DFT results

HSE06 run on (100)-oriented orthorhombic Hf0.5Zr0.5O2 on amorphous SiO2, Hf atom (bonded to 6 O at 2.08 to 2.19 Å; 2.2 Å from the defect's centre; 3.5 Å into the orthorhombic Hf0.5Zr0.5O2 from the interface) at an O vacancy (charge +1; spin moment 1 μB; 4.5 Å into the orthorhombic Hf0.5Zr0.5O2 from the interface) in a stack (remark: one small model of the interface; the alloy is an ordered stand-in) finished: q_IAO(Hf) in the ground state = 1.42 e